1. CaMg2P2 in P-3m1: PBEsol static permittivity 14.8
2. wurtzite BP in P63mc: PBEsol static permittivity 9.4; vs experiment: BP (phase not stated): static permittivity = 11 (zero frequency)